First-principles data

r2SCAN+rVV10 gives TaMo3Ir8Co4 (space group Cm) (remark: doubtful: it includes the strain energy of another functional's geometry) an energy of mixing from TaIr2Co and MoIr2Co in the Ama2 structure of -3.477 meV/atom.